At the PBEsol level, nickel aluminum silicide (Ni<sub>2</sub>AlSi<sub>2</sub>) (No. 164) shows an elastic constant C33 of 320.9 GPa, an elastic constant C44 of 49.19 GPa, a Poisson's ratio (Hill average) of 0.341, a longitudinal speed of sound in a polycrystal of 6.788 km/s, a transverse speed of sound in a polycrystal of 3.331 km/s and an elastic Debye temperature of 479.8 K. According to HSE06, the Zn-Ir-Sn compound ZnIr<sub>2</sub>Sn<sub>2</sub> (No. 164) has an elastic constant C33 of 300.7 GPa, an elastic constant C44 of 67.85 GPa, a Poisson's ratio (Hill average) of 0.332, a longitudinal speed of sound in a polycrystal of 4.401 km/s, a transverse speed of sound in a polycrystal of 2.209 km/s and an elastic Debye temperature of 281.4 K. According to vdW-DF-cx, Cs<sub>3</sub>FH<sub>2</sub> (No. 164) has an elastic constant C33 of 22.79 GPa, an elastic constant C44 of 12.00 GPa, a Poisson's ratio (Hill average) of 0.225, a longitudinal speed of sound in a polycrystal of 2.573 km/s, a transverse speed of sound in a polycrystal of 1.533 km/s and an elastic Debye temperature of 163.8 K. At the HSE06 level, Pd<sub>2</sub>SbSiSr (No. 107) shows an elastic constant C33 of 133.8 GPa, an elastic constant C44 of 38.07 GPa, a Poisson's ratio (Hill average) of 0.321, a longitudinal speed of sound in a polycrystal of 4.326 km/s, a transverse speed of sound in a polycrystal of 2.223 km/s and an elastic Debye temperature of 269.3 K.